Simulation summary

one-shot HSE06 on r2SCAN+rVV10 orbitals and geometries predicts that a freestanding (111)-oriented film of R3-phase HfO2 (3 cation layers thick) (orientation given for a 5.1 × 5.1 × 5.1 Å bulk cell, uncapped, face labels follow the film's initial, as-cut polarization) (remark: not checked against measurements; the film left that phase as it relaxed, and what it became depends on the search; the k-mesh can miss a band edge) has an ionization potential of the positively poled surface of 7.96 eV, a VBM depth below the vacuum level of the negative polar face of 7.96 eV, an electron affinity E_vac − E_C on the side with positive bound polarization charge of 1.88 eV, an electron affinity of the negative polar surface of 1.88 eV and a computed energy band gap (counting any surface states) of 6.08 eV.